Calculated properties

LAK on r2SCAN geometries run on a-InGaZnO4 model prepared by cooling at 270 K/ps, O atom (bonded to 2 In and 1 Ga; to 2 In, 1 Ga and 1 Zn without the defect; 3.62 Å from the defect) at interstitial H (charge -1; as a hydroxyl; nearest metals Zn at 2.5 Å, Ga at 2.8 Å, In at 2.9 Å, Zn at 3.0 Å and Ga at 3.1 Å) (remark: such values missed their lab check; a learned potential made the glass; metals trap two of the electrons, and in HSE06 such forms are almost never as stable as charge +1; includes a lasting rearrangement of the glass) finished: nuclear quadrupole coupling constant C_Q of ¹⁷O = -1.74 MHz